DFT results

Formula	Symmetry	Case	Functional	Remark	Specific surface energy [J/m2]
ScPdP (010) surface	Pnma, #62	7.6 Å film	r2SCAN+SOC	doubtful: it includes the strain energy of another functional's geometry	1.78